| crystal | case | functional | remark | calculated gap of the cell at Γ (before the molecule comes) [eV] | calculated gap of the cell at Γ (with the molecule beside it, before it reacts) [eV] | calculated gap of the cell at Γ (at the transition state) [eV] | calculated gap of the cell at Γ (in the product) [eV] |
|---|---|---|---|---|---|---|---|
| a-SiOCN (11 at.% H, Si40O40N18C10H14 supercell) | reaction Si-C + HF → Si-F + H-C of one molecule with one Si-C bond, at one 1.98 Å bond picked for a low transition state, with the attacked Si bonded to 2 O, 1 N and 1 C, and the leaving C to 2 H and 2 Si at angles of 97°, 109° and 140° to the bond | PBE0-D3(BJ) on r2SCAN+rVV10 geometries | the glass is a bond-switching model | 6.46 | 6.51 | 6.46 | 6.57 |